{"formula": "AlTi2N", "sg": "#194", "case": "substitutional Bi on the Al site", "xc": "RPBE on r2SCAN geometries", "remark": "not checked against measurements", "heat of solution of bismuth (references: bulk Bi and bulk Al) [eV]": 1.06}
{"formula": "Ti2N", "sg": "#136", "case": "substitutional Y on the Ti site", "xc": "DFT (r2SCAN)", "remark": "not checked against measurements", "heat of solution of yttrium (references: bulk Y and bulk Ti) [eV]": 2.02}
{"formula": "MoP", "sg": "#187", "case": "substitutional Mn on the P site", "xc": "DFT (r2SCAN)", "remark": "not checked against measurements", "heat of solution of manganese (references: bulk Mn and bulk P) [eV]": 3.05}
{"formula": "Ni2Si", "sg": "#62", "case": "substitutional Be on the Si site", "xc": "optB86b-vdW on r2SCAN geometries", "remark": "not checked against measurements", "heat of solution of beryllium (references: bulk Be and bulk Si) [eV]": 0.35}
{"formula": "WC", "sg": "#187", "case": "substitutional Cd on the C site, chemical potentials bounded by the elemental phases or spontaneous vacancy formation, competing compounds not considered", "xc": "DFT (r2SCAN)", "remark": "not checked against measurements", "heat of solution of bulk cadmium at the W-rich limit [eV]": 10.92, "heat of solution of bulk cadmium at the C-rich limit [eV]": 11.38}
{"formula": "TiRu", "sg": "#221", "case": "substitutional Ca on the Ti site", "xc": "optB86b-vdW on r2SCAN geometries", "remark": "not checked against measurements; may not be converged with the cell's size", "heat of solution of calcium (references: bulk Ca and bulk Ti) [eV]": 2.57}
{"formula": "In atom dissolved interstitially in amorphous HfO2", "case": "total charge +1, E_F halfway between the band edges, sample mean over cells with the metal at each cell's lowest-energy site", "xc": "r2SCAN+rVV10 on r2SCAN geometries", "remark": "not checked against measurements; a learned potential made the glass", "E_sol (ref. bulk In) [eV]": 0.74, "dissolution energy with respect to a free In atom [eV]": -1.90}
{"formula": "Al2Au", "sg": "#225", "case": "substitutional Ta on the Al site", "xc": "RPBE on r2SCAN geometries", "remark": "not checked against measurements", "heat of solution of tantalum (references: bulk Ta and bulk Al) [eV]": 1.93}
{"formula": "Pd2Si", "sg": "P-62m", "case": "Cl trapped at a vacancy of Pd, the lowest of the inequivalent Pd sites, Cl next to 6 Pd and 5 Si, host Si displaced off the lattice sites, including the vacancy's formation, Cl taken from Cl2 gas, removed Pd referred to the pure element", "xc": "RPBE on rescaled r2SCAN geometries", "remark": "not checked against measurements", "solution energy E_sol excluding zero-point energy [eV]": 2.61, "ZPE-corrected solution energy (ZPE from r2SCAN) [eV]": 2.62}
{"formula": "WSi2", "sg": "#139", "case": "H interstitial, H absorbed from H2 gas into its preferred site, coordinated to 2 Si and 2 W", "xc": "r2SCAN+rVV10 on rescaled r2SCAN geometries", "remark": "not checked against measurements", "solution energy E_sol excluding zero-point energy [eV]": 1.43, "ZPE-corrected solution energy (ZPE from r2SCAN) [eV]": 1.51}
{"formula": "NbAl3", "sg": "I4/mmm", "case": "Ni on Nb's site", "xc": "RPBE on r2SCAN geometries", "remark": "not checked against measurements", "heat of solution of nickel (references: bulk Ni and bulk Nb) [eV]": 1.26}
{"formula": "Ta", "sg": "#229", "case": "bound vacancy–sulfur pair, S coordinated by 5 Ta, vacancy formation energy included, S referenced to gas-phase S2", "xc": "PBEsol on rescaled r2SCAN geometries", "remark": "not checked against measurements", "solution energy E_sol excluding zero-point energy [eV]": -0.69, "ZPE-corrected solution energy (ZPE from r2SCAN) [eV]": -0.67}
{"formula": "MgAl2O4 in the amorphous state", "case": "one H2 molecule, lowest-energy interstitial site of one cell, centre 2.45 Å from the nearest pristine host atom, shortest contact with the host H···O 2.28 Å", "xc": "r2SCAN on r2SCAN+rVV10 geometries", "remark": "not checked against measurements; a learned potential made the glass", "solution energy E_sol (gas-phase reference, negative = bound) [eV]": 0.24}
{"formula": "AlV2C", "sg": "#194", "case": "O interstitial, O absorbed from O2 gas into its preferred site, coordinated to 3 Al and 2 V", "xc": "PBEsol on rescaled r2SCAN geometries", "remark": "not checked against measurements", "solution energy E_sol excluding zero-point energy [eV]": -3.18, "ZPE-corrected solution energy (ZPE from r2SCAN) [eV]": -3.14}
{"formula": "AlMo3", "sg": "#223", "case": "substitutional vanadium on the Al site", "xc": "DFT (r2SCAN)", "remark": "not checked against measurements", "heat of solution of vanadium (references: bulk V and bulk Al) [eV]": 1.22}
{"formula": "MoN", "sg": "#62", "case": "chlorine trapped by the nitrogen vacancy, Cl coordinated by 6 Mo and 7 N, vacancy formation energy included, Cl referenced to Cl2 gas and removed N to elemental N", "xc": "r2SCAN+rVV10 on rescaled r2SCAN geometries", "remark": "not checked against measurements; the defect's cell may have distorted, which slightly raises its energy", "solution energy E_sol excluding zero-point energy [eV]": 3.67, "ZPE-corrected solution energy (ZPE from r2SCAN) [eV]": 3.73}